Simulation summary

CaLa2P (R-3m); r²SCAN; volume per atom: 37.7 Å³ per atom